Calculations on Zr6S in F222 with r²SCAN yield a bulk modulus of 102 GPa.